DFT results

## unsupported ($\bar{1}$11) nanosheet comprising 6 cationic layers of m-ZrO$_{2}$ (P21/c), bare, doped with 1 Sr for Zr and 1 O vacancy per 44 Å² cell, dopants in the outermost cation layer
r2SCAN+rVV10 results
remark: not checked against measurements
mean Δ bond vector, doped vs undoped, in cation layer 1 from the dopant-side face: 0.46 Å
mean Δ bond vector, doped vs undoped, in cation layer 2 from the dopant-side face: 0.08 Å
mean Δ bond vector, doped vs undoped, in cation layer 3 from the dopant-side face: 0.02 Å
mean Δ bond vector, doped vs undoped, in cation layer 4 from the dopant-side face: 0.01 Å
mean Δ bond vector, doped vs undoped, in cation layer 5 from the dopant-side face: 0.00 Å
mean Δ bond vector, doped vs undoped, in cation layer 6 from the dopant-side face: 0.01 Å

## W(110) (clean surface), Al atom (in CH3Al; bonded to C, and to 4 W of the surface) of the adsorbed product of the step AlMe2* → AlMe* + Me* (earlier: AlMe3 monomer dissociates at its bond to Me), coverage 0.88 per nm²
r2SCAN+rVV10 results
remark: the product may have lower forms
bond length d(Al-C): 1.96 Å
shortest adsorbate–surface Al–W distance: 2.62 Å
longest adsorbate–surface Al–W bond: 3.01 Å
height h above the top non-H atom of the adsorbate-free slab: 2.1 Å

## Ru atom replacing W at the coincident-lattice interface between tetragonal WSi$_{2}$(110) and the Si-terminated (111) face of 3C-SiC, substituting on the most compressed W site, one solute atom per 0.71 nm², matched at 4:9 surface cells, rotated by 0.2°, SiC strained by -1.7% and -2.5%
DFT (r2SCAN) results
remark: not checked against measurements; an idealized interface, with no sites tried inside the SiC
bulk-to-segregation-site energy difference for the solute, substitutional in bulk WSi$_{2}$ as reference (negative = exothermic segregation): -2.21 eV

## Ta2C (space group P-3m1), In migration by the interstitial mechanism
PBEsol on r2SCAN geometries results
remark: not checked against measurements
migration barrier within the (001) plane: 3.33 eV
upper limit on the migration energy for diffusion in all three dimensions: 4.17 eV
formation energy of the highest transition state for In migration, referenced to bulk In: 11.65 eV
E$_{int}$ − E$_{min}$, with E$_{int}$ for the true interstitial and E$_{min}$ for the lowest-energy form, on a host site: 0.80 eV
E$_{m}$ for the direct interstitial mechanism, solute never residing on a host site: 3.05 eV

## heavily Cd-doped GaAlAs$_{2}$ (P-4m2) with 3.12% substitution on the Ga sublattice (3.4×10²⁰ cm⁻³), ordered alloy, periodic array of neutral dopants, at the undoped r2SCAN lattice, no spin-orbit coupling
TASK on r2SCAN geometries results
remark: the same calculation in HSE06 missed its lab check
calculated change in the gap between the host-like VBM and CBM on doping: -0.046 eV

## the reaction TiCp2* → Ti(cyclo[CCHCHCHCH])(Cp)* + H* on Si-terminated TiSi(210) (axes b < c < a)
r2SCAN+rVV10//rev-vdW-DF2 results
remark: this method puts whole depositions too far uphill; the surface itself rearranges; an adsorbate's ring lies on the surface, and has nearly left its metal
reaction energy for separately adsorbed reactants and products: -0.32 eV

## interstitially incorporated H in amorphous In–Ga–Sn–Zn–O (atomic ratio In:Ga:Sn:Zn = 2:1:1:2), 145-atom sample no. 1
DD-PBE0 results
remark: a learned potential made the glass; not checked against measurements
+1/-1 charge-state transition level measured downward from the CBM (each charge at its preferred site, non-hydride configurations excluded at -1): -0.88 eV
(+1/-1) charge transition level below the conduction band minimum, between the most stable site of each charge state: -0.55 eV

## Si2N2O, recoiling Si atom, sinoite structure, axes c < b < a, bonded to 3 N and 1 O, 200-atom cell at 0 K, kicked about 3° off the line of one of its bonds, towards that neighbour, 3° from pointing at a bonded neighbour, 97° from the c axis, on a line that passes 0.1 Å from the O atom 1.6 Å ahead, one trajectory after a recoil of 32.6 eV
r2SCAN molecular dynamics results
recoil atom displacement after 37.39 fs: 0.47 Å
recoil atom displacement after 56.9 fs: 0.09 Å
recoil atom displacement after 82 fs: 0.45 Å
recoil atom displacement after 123.86 fs: 1.00 Å
recoil atom displacement after 184.96 fs: 0.67 Å
recoil atom displacement after 276.7 fs: 0.35 Å

## alpha-alumina, nearest-neighbor Ca$_\text{Al}$–C$_\text{Al}$ pair, charge +1, spin 1/2, about C1 symmetry, nucleus: Al with 6 O at 1.80 to 2.00 Å, 1.8 Å from the atom with the most spin
DD-PBE0 on HSE06 geometries results
remark: a lower, rearranged state exists; the isotropic part lacks core polarization
²⁷Al isotropic hyperfine coupling constant: -19.9 MHz
²⁷Al dipolar hyperfine coupling b (A$_{∥}$ = a$_{iso}$ + 2b): 1.43 MHz

## a single Bi adatom at an A step (with a square microfacet) of Pd(111)
transition-state theory on r2SCAN+rVV10 with PBEsol's prefactor results
remark: this method missed its lab check on barriers; the slab's magnetism may be an artefact
rate constant k(25 °C) per path for terrace hops: 2.3e+10 s⁻¹
rate constant k(100 °C) per path for terrace hops: 5.3e+10 s⁻¹

## uncovered Cu(111) surface, reaction F* + BF2* → BF3 (ligand's removal by a reducing agent's fragment; following BF3 → BF2* + F*; the grafted B is bonded to two Cu of the surface), 0.88 nm² cell
RPBE//r2SCAN+rVV10 results
remark: not checked against measurements
energy barrier: 0.22 eV
energy barrier of the reverse surface reaction, from adsorbed products: 1.90 eV

## uncovered GaP(110) substrate, recoil ejection of Ga from the surface, kick along the outward normal to the Ga atom, which has 3 Ga-P bonds to the surface and lies 0.60 Å below the highest atom, 1.25 nm² cell at 0 K
RPBE on r2SCAN geometries results
remark: not checked against measurements
unrelaxed removal energy of neutral Ga (all atoms fixed): 5.53 eV

## amorphous Ga-Zn-O with Ga:Zn = 5:1, O atom (bonded to 3 Ga; 3.62 Å from the defect) at interstitial H (charge +1; as a hydroxyl; nearest metals Ga at 2.4 Å, Zn at 2.6 Å, Ga at 2.6 Å, Zn at 3.1 Å and Ga at 3.1 Å)
DFT (r2SCAN) results
remark: such values missed their lab check; a learned potential made the glass; includes a lasting rearrangement of the glass
nuclear quadrupole coupling constant C_Q of ¹⁷O: 6.37 MHz
η$_{Q}$: 0.21

## protolytic elimination of HCl from MoH$_{2}$Cl$_{2}$ + H$_{2}$ to form MoH$_{3}$Cl in the gas phase
collision-limit rate theory on PW6B95-D3(BJ)//ωB97X-D3(BJ) results
remark: the same calculation in ωB97M-V missed its lab check on rates; no saddle was found, and the real rate may be far lower
base-10 logarithm of an upper limit to the limiting high-pressure rate constant k$_{∞}$ in cm³ molecule⁻¹ s⁻¹ at 100 °C: -28.7
base-10 logarithm of an upper limit to the limiting high-pressure rate constant k$_{∞}$ in cm³ molecule⁻¹ s⁻¹ at 200 °C: -24.4
base-10 logarithm of an upper limit to the limiting high-pressure rate constant k$_{∞}$ in cm³ molecule⁻¹ s⁻¹ at 300 °C: -21.6
base-10 logarithm of an upper limit to the limiting high-pressure rate constant k$_{∞}$ in cm³ molecule⁻¹ s⁻¹ at 400 °C: -19.7

## bare CoSi2(111), ending in a Si-Co-Si trilayer, ordered monolayer of the phosphonic acid C6H7O3P (R-PO(OH)2 → RPO3H* + ½ H2, R = phenyl)
BEEF-vdW on rev-vdW-DF2 geometries results
remark: not checked against measurements; a small difference, which magnifies errors; at one density or more, a proton has passed between the heads, so the equation gives their average form; at one density or more, includes a rearrangement of the surface
ΔE per added molecule (3.28 → 4.10 molecules/nm², ΔE < 0 favorable): -2.0 eV

## amorphous multicomponent oxide with In, Ga and Zn cations in a mole ratio of 1:2:1, defect-free, quenched sample 8
r2SCAN ΔSCF results
remark: such values missed their lab check; a learned potential made the glass
shift in the average binding-energy separation (O 1s minus In 3d) with respect to crystalline In$_{2}$O$_{3}$: 0.24 eV
change in mean [BE(O 1s) − BE(Ga 2p)] vs. crystalline β-Ga$_{2}$O$_{3}$: -0.26 eV
shift in the average binding-energy separation (O 1s minus Zn 2p) with respect to crystalline ZnO: -0.29 eV

## ferroelectric orthorhombic hafnium oxide, nearest-neighbor Zr$_\text{Hf}$–Sc$_\text{Hf}$ pair, charge 0, spin 1/2, about C1 symmetry, nucleus: Zr with 7 O at 2.02 to 2.29 Å, part of the defect, 3.73 Å from the atom with the most spin
hybrid DFT (HSE06) results
remark: the electron may be partly the host's own; the isotropic part lacks core polarization
⁹¹Zr anisotropic hyperfine coupling constant b (A∥ = a + 2b): -0.14 MHz

## amorphous multicomponent oxide with In, Ga and Zn cations in a mole ratio of 3:1:1, Zn atom (bonded to 4 O; 2.69 Å from the defect) at an O vacancy holding one H (charge +1; as H on metal; the missing O was bonded to 2 In, 1 Ga and 1 Zn; nearest metals Ga at 1.8 Å, Zn at 2.3 Å, In at 2.6 Å, In at 2.9 Å and In at 3.1 Å)
HSE06 on r2SCAN geometries results
remark: such values missed their lab check; a learned potential made the glass; the sign means little, as η is near 1
⁶⁷Zn NQCC (C_Q): -19.2 MHz

## Ta (tantalum) (space group P4$_{2}$/mnm, tetragonal), point defect Li$_\text{Ta}$, the lowest of the inequivalent sites
RPBE on r2SCAN geometries results
remark: not checked against measurements
solution energy of Li relative to bulk Li: 1.50 eV

## pristine (10$\bar{1}$0) face of AlN, ordered monolayer of the phosphonic acid C11H25O3P (R-PO(OH)2 → RPO3H* + H*, R = undecyl, H* on a surface anion), 4.32 molecules per nm², 2 per cell
optB88-vdW on rev-vdW-DF2 geometries results
remark: not checked against measurements; protons moved, so the layer isn't quite the equation's product; the molecules pull a cation off the surface, and may etch it
grafting energy per molecule from the vapour onto the ungrafted surface (favourable when negative): -7.00 eV

## amorphous Ga$_{2}$O$_{3}$ (a-Ga$_{2}$O$_{3}$), Ga atom (bonded to 5 O; 3.91 Å from the defect) (the lower in coupling of 2 such) at an O vacancy holding one H (charge +1; as H on metal; the missing O was bonded to 3 Ga; nearest metals Ga at 1.7 Å, Ga at 1.9 Å, Ga at 2.8 Å, Ga at 2.9 Å and Ga at 3.2 Å)
HSE06 on r2SCAN geometries results
remark: such values missed their lab check; a learned potential made the glass
⁷¹Ga QCC (C_Q): -21.6 MHz

## a single W adatom on two layers of pseudomorphic Ir on Ru(0001)
DFT-PBEsol results
remark: not checked against measurements; the added element's arrangement is assumed
activation energy for adatom hopping along the easiest direction: 0.701 eV

## cyclo[C(CH$_{3}$)N(CH$_{3}$)SiHN(CH$_{3}$)] on the Ni/Si-terminated NiSi (010) facet (axis convention b < a < c)
RPBE//rev-vdW-DF2 results
remark: the same calculation in rev-vdW-DF2 missed its lab check
formation energy referenced to gas-phase CH$_{4}$, NH$_{3}$, SiH$_{4}$ and H$_{2}$: 4.78 eV

## C/O co-substituted wurtzite-type Al$_{0.67}$Sc$_{0.33}$N with anion fractions x_C = 2.08% and x_O = 2.08%, stress-free, one quasi-random Al32Sc16CN46O cell, lowest unconstrained path found for polarization reversal in 48 formula units
DFT-PBEsol results
remark: not checked against measurements
switching barrier E$_{b}$: 61.1 meV per formula unit